Simulation summary

hexagonal In2PAs [P-6m2], (11-20) surface, film thickness 5.8 Å by PBEsol (remark: doubtful) → density of states within about 0.2 eV of the Fermi energy 0.522 states/eV per atom
Ti5Fe4Rh [P4/mmm], (110) surface, 8.3 Å film by r2SCAN (remark: doubtful) → density of states within about 0.2 eV of the Fermi energy 0.744 states/eV per atom, near-EF spin polarization -37.37 %, maximum spin magnetic moment on a single atom 2.532 Bohr magnetons
orthorhombic GaAu [Pnma], (110) surface, film thickness 7.8 Å by PBEsol (remark: doubtful) → density of states within about 0.2 eV of the Fermi energy 0.303 states/eV per atom
tetragonal Ru3NbGe2 [P4/mmm], (101) surface, film thickness 8.6 Å by optB88-vdW → density of states within about 0.2 eV of the Fermi energy 0.657 states/eV per atom